According to DFT (PBEsol), TiCo4Ir [F-43m] has a density of states N(E) averaged over approximately EF ± 0.2 eV of 1.228 states/eV per atom, a near-EF spin polarization of -58.63 %, a polycrystalline shear modulus in the Voigt-Reuss-Hill approximation of 106.2 GPa, an E_VRH of 278.2 GPa, an elastic stiffness constant C11 of 373.7 GPa and an elastic stiffness constant C12 of 179.9 GPa.
At the r2SCAN meta-GGA level, ScRh2CoB [P4/mmm] shows a density of states N(E) averaged over approximately EF ± 0.2 eV of 0.275 states/eV per atom, a near-EF spin polarization of -83.37 % and a maximum spin magnetic moment on a single atom of 1.206 Bohr magnetons.
According to BEEF-vdW, Hf7AlN2 [No. 225] has a density of states N(E) averaged over approximately EF ± 0.2 eV of 0.857 states/eV per atom, a polycrystalline shear modulus in the Voigt-Reuss-Hill approximation of 70.75 GPa, an E_VRH of 184.1 GPa, an elastic stiffness constant C11 of 243.5 GPa, an elastic stiffness constant C12 of 109.5 GPa and an elastic stiffness constant C44 of 73.34 GPa.
At the optPBE-vdW level, BaMgAg5P2 [No. 123] (remark: doubtful) shows a density of states N(E) averaged over approximately EF ± 0.2 eV of 0.278 states/eV per atom.
According to r2SCAN meta-GGA, Cr4Co2CAs [No. 164] has a density of states N(E) averaged over approximately EF ± 0.2 eV of 1.037 states/eV per atom, a polycrystalline shear modulus in the Voigt-Reuss-Hill approximation of 69.46 GPa, an E_VRH of 189.2 GPa, an elastic stiffness constant C11 of 291.5 GPa, an elastic stiffness constant C12 of 200.6 GPa and an elastic stiffness constant C13 of 166.9 GPa.
At the optB88-vdW level, ruthenium monocarbide (RuC) [No. 71] shows a density of states N(E) averaged over approximately EF ± 0.2 eV of 0.511 states/eV per atom and a mean carrier speed at the Fermi energy of 4.230 10⁵ m/s.
According to rVV10, Al3S4 [No. 12] has a density of states N(E) averaged over approximately EF ± 0.2 eV of 0.173 states/eV per atom.
According to r2SCAN meta-GGA, MgTiPd4 [No. 65] has a density of states N(E) averaged over approximately EF ± 0.2 eV of 0.562 states/eV per atom.
According to DFT (PBEsol), Co2NiCuAl4 [No. 25] has a density of states N(E) averaged over approximately EF ± 0.2 eV of 0.391 states/eV per atom, a polycrystalline shear modulus in the Voigt-Reuss-Hill approximation of 91.67 GPa, an E_VRH of 233.6 GPa, a ν (Hill average) of 0.274, a longitudinal sound speed in the polycrystalline material of 6.921 km/s and a transverse acoustic velocity vT in polycrystalline form of 3.861 km/s.
At the DFT-LDA level, YGe3 [No. 63] (-1% equibiaxial strain in (100)) shows a density of states N(E) averaged over approximately EF ± 0.2 eV of 0.334 states/eV per atom.
According to PBEsol+SOC, rhenium(VI) oxide (ReO3) [No. 191] (keeping the WO3 lattice) has a density of states N(E) averaged over approximately EF ± 0.2 eV of 0.212 states/eV per atom and a mean carrier speed at the Fermi energy of 6.818 10⁵ m/s.
At the HSE06 hybrid DFT level, Ti2MnRh2AuGa2 [P-4m2] shows a density of states N(E) averaged over approximately EF ± 0.2 eV of 0.272 states/eV per atom, a polycrystalline shear modulus in the Voigt-Reuss-Hill approximation of 74.61 GPa, an E_VRH of 198.9 GPa, an elastic stiffness constant C11 of 319.9 GPa, an elastic stiffness constant C12 of 108.1 GPa and an elastic stiffness constant C13 of 169.7 GPa.
At the rVV10 level, RbNbH6 [No. 47] (at 2.5 GPa) shows a density of states N(E) averaged over approximately EF ± 0.2 eV of 0.332 states/eV per atom.
At the HSE06 hybrid DFT level, RuCuAl4 [No. 12] shows a density of states N(E) averaged over approximately EF ± 0.2 eV of 0.168 states/eV per atom.
At the rev-vdW-DF2 level, ZnPbGe4N2 [No. 187] shows a density of states N(E) averaged over approximately EF ± 0.2 eV of 0.389 states/eV per atom.
At the HSE12s+SOC level, YRh2Zn3 [No. 191] shows a density of states N(E) averaged over approximately EF ± 0.2 eV of 0.460 states/eV per atom.
At the WC level, RbKHgSb [F-43m] shows a density of states N(E) averaged over approximately EF ± 0.2 eV of 0.547 states/eV per atom and a mean carrier speed at the Fermi energy of 3.658 10⁵ m/s.
At the DFT (PBEsol) level, Ta8Ru [No. 139] (-3% equibiaxial strain in (100)) shows a density of states N(E) averaged over approximately EF ± 0.2 eV of 0.940 states/eV per atom, an energy relative to the unstrained structure of 30.90 meV atom⁻¹ and a mean in-plane stress σ∥ (positive = tensile) of -9.801 GPa.
At the HSE12s level, CaCu2Al [No. 166] (keeping the BaCu2Al lattice) shows a density of states N(E) averaged over approximately EF ± 0.2 eV of 0.422 states/eV per atom and a mean carrier speed at the Fermi energy of 8.139 10⁵ m/s.
According to r2SCAN+SOC, FeIn [No. 191] (++− spin pattern) has a density of states N(E) averaged over approximately EF ± 0.2 eV of 0.647 states/eV per atom, a maximum spin magnetic moment on a single atom of 2.708 Bohr magnetons and a largest magnitude of the atomic orbital moment μL of 0.048 Bohr magnetons.
According to LDA (VWN), HfAuGa [No. 189] (keeping the HfRhGa lattice) has a density of states N(E) averaged over approximately EF ± 0.2 eV of 0.568 states/eV per atom.
At the optB88-vdW level, ScIn2Se4 [No. 166] shows a density of states N(E) averaged over approximately EF ± 0.2 eV of 0.515 states/eV per atom.
According to v2-sregTM, MgCu2WN4 [No. 121] (-3% uniaxial strain parallel to [100]) has a density of states N(E) averaged over approximately EF ± 0.2 eV of 0.625 states/eV per atom.
At the r2SCAN+D3(BJ) level, Ca5Au4Mg [No. 123] ([001] axis strained by +2.4%, remaining dimensions unchanged) shows a density of states N(E) averaged over approximately EF ± 0.2 eV of 0.677 states/eV per atom.